Calculated properties

baddeleyite-type HfO₂, B at an interstitial site, total magnetic moment 0 μB for q = +1 and 1 μB for q = 0 by DD-r2SCAN (remark: one charge is never the lowest (negative U); the host also self-traps holes; such values missed their lab check) → vertical emission energy for radiative hole capture at charge state 0 3.91 eV